First-principles data

Pd2Fe3 (space group I4/mmm, no. 139) | EAM (force field) | elastic stiffness c44 102.3 GPa
Ti3GaO6 (space group R3, no. 146) | SevenNet-l3i5 (machine-learned potential) | elastic stiffness c44 36.59 GPa
PtSe (space group Fm-3m, no. 225), fixed PdSe cell | PBEsol | elastic stiffness c44 9.97 GPa | Poisson's ratio from the Hill-averaged bulk and shear moduli 0.403
Mg2SnSiN4 (space group I-4, no. 82) | PET-OMat-S+D3(BJ) (machine-learned potential) | elastic stiffness c44 120.5 GPa
Al8Se5S3 (space group P3m1) | PET-OMat-S+D3(BJ) (machine-learned potential) | elastic stiffness c44 8.53 GPa
Sc2GaN3 (space group P-3m1, no. 164) | PET-MAD-S 1.6 (machine-learned potential) | elastic stiffness c44 103.5 GPa
In6PN5 (space group P31m, no. 157) | PET-OMAD-S (machine-learned potential) | elastic stiffness c44 38.42 GPa | Poisson's ratio from the Hill-averaged bulk and shear moduli 0.327 | empirical Vickers hardness estimate 6.811 GPa | polycrystalline longitudinal sound velocity 5.204 km/s | S-wave velocity of the polycrystalline material 2.639 km/s | θD from the mean sound velocity 343.3 K
InGa3Te4 (space group P3m1, no. 156) | PET-MAD-S 1.6+D3(BJ) (machine-learned potential) | elastic stiffness c44 9.32 GPa | Poisson's ratio from the Hill-averaged bulk and shear moduli 0.243
HfWCTi (space group R3m, no. 160) | MACE-MPA-0 (machine-learned potential) | elastic stiffness c44 39.51 GPa | Poisson's ratio from the Hill-averaged bulk and shear moduli 0.356 | polycrystalline longitudinal sound velocity 4.458 km/s | S-wave velocity of the polycrystalline material 2.110 km/s | θD from the mean sound velocity 285.8 K
wurtzite CdTe (space group P63mc, no. 186) | Stillinger-Weber (force field) | elastic stiffness c44 18.21 GPa | Poisson's ratio from the Hill-averaged bulk and shear moduli 0.298 | polycrystalline longitudinal sound velocity 3.437 km/s | S-wave velocity of the polycrystalline material 1.844 km/s | θD from the mean sound velocity 189.3 K; vs experimental value: CdTe (F-43m): longitudinal speed of sound 3.08 km/s, Debye temperature 162 K; CdTe (zincblende, F-43m): Poisson's ratio 0.41, transverse speed of sound 1.7 km/s (300 K)
Ag2In2IClBr2 (space group P4mm) | PBE | elastic stiffness c44 -0.18 GPa
TaGeC2 (space group P63mc, no. 186) | PET-MAD-S 1.6 (machine-learned potential) | elastic stiffness c44 64.08 GPa
Ge7Si (space group P3m1, no. 156) | PET-OMAD-S (machine-learned potential) | elastic stiffness c44 37.01 GPa | Poisson's ratio from the Hill-averaged bulk and shear moduli 0.244 | empirical Vickers hardness estimate 6.338 GPa | polycrystalline longitudinal sound velocity 4.990 km/s | S-wave velocity of the polycrystalline material 2.903 km/s | θD from the mean sound velocity 340.4 K
CdHg4S5 (space group I-4m2, no. 119) | PET-OMat-S (machine-learned potential) | elastic stiffness c44 25.76 GPa | Poisson's ratio from the Hill-averaged bulk and shear moduli 0.342 | polycrystalline longitudinal sound velocity 3.284 km/s | S-wave velocity of the polycrystalline material 1.608 km/s | θD from the mean sound velocity 179.7 K
KMg2Ga (space group F-43m) | PBEsol | elastic stiffness c44 10.47 GPa | Poisson's ratio from the Hill-averaged bulk and shear moduli 0.348 | polycrystalline longitudinal sound velocity 3.687 km/s | S-wave velocity of the polycrystalline material 1.781 km/s | θD from the mean sound velocity 202.9 K
hexagonal WC, fixed WN cell | PET-OMat-S (machine-learned potential) | elastic stiffness c44 263.0 GPa | Poisson's ratio from the Hill-averaged bulk and shear moduli 0.223 | polycrystalline longitudinal sound velocity 7.013 km/s | S-wave velocity of the polycrystalline material 4.188 km/s | θD from the mean sound velocity 633.0 K; vs experimental value: unstrained WC (P-6m2): C44 328 GPa (single crystal), Poisson's ratio 0.22 (298 K), longitudinal speed of sound 6900 m/s, transverse speed of sound 4.18 km/s (ultrasonic); unstrained WC (hexagonal, P-6m2): Debye temperature 493 K (calorimetric, computed per mole of metal atoms only, low-temperature specific heat)